First-principles data

formula  symmetry  theory  lattice energy by CCSD(T) [kJ/mol]
As4S3  Pnma  CCSD(T) on pairs of molecules (with Hartree-Fock, MP2 and D4 for the rest)  112.7